Computed values

At the LAK level, Nb3In [Cmcm] (remark: doubtful: it includes the strain energy of another functional's geometry) shows an enthalpy of formation of -0.05 eV/atom.